Computed values

## ScMo [Pm-3m, #221]
r2SCAN+rVV10 results
maximum local moment m_max: 1.30 Bohr magnetons
magnetization: 0.00 T
magnitude of the spin polarization at the Fermi level: 0.00 %
E(lowest non-FM order) − E(FM): -15 meV per magnetic atom

## LaPd2Sb2(102) slab [P4/nmm, #129]
r²SCAN results
E_surf: 0.86 J/m^2

## Ca3NCl3 [P21/m, #11]
r²SCAN results
atomic volume: 22.4 Å³/atom

## ScNbNi2Sn2 [I-42d]
HSE results
calculated band gap: 0.76 eV

## Ta3CP [Cmcm, #63], non-spin-polarized
r²SCAN results
calculated band gap: 0.00 eV

## Sc15RhC8 [P3m1], dilute Rh solute
r²SCAN results
remark: with the Rh on C
dopant solution energy: -1.18 eV
dopant solution energy at the solubility limit: 1.03 eV
impurity relaxation volume Ω_rel: 6.3 Å³
vacancy–solute binding energy E_b: -0.91 eV

## Sn4GeTe4Se [R3m, #160]
r2SCAN+rVV10 results
atomic volume: 30.1 Å³/atom

## NiSb2O4 [P42/mbc]
r2SCAN+U results
mass per unit volume: 5.75 g/cm^3
energy relative to competing phases: -28 meV per atom

## HfCuSiAs [P4/nmm, #129]
r²SCAN results
remark: +1.44 eV on another face
r2SCAN-calculated ΔΔE_ads(H − Cl): 0.93 eV

## Mn2CoB2(301) slab [P4/mbm, #127]
r²SCAN results
E_surf: 2.93 J/m^2

## CoSi3P3 [P21, #4]
r²SCAN results
shear modulus μ: 103 GPa
tensile modulus: 243 GPa

## Sb3AsS6 [Pmc21], Ge on As's site
the study of a defect (r2SCAN+rVV10, along one configuration coordinate) results
defect Huang-Rhys factor S: 111.6
room-temperature linewidth of the acceptor emission band: 0.487 eV